First-principles data

According to RPBE, the (10-11) surface of NiAs-type CoSb (P63/mmc) (remark: on (10−11), next to Co) has a RPBE energy of H2 fragments coadsorbed on neighboring sites of 0.29 eV.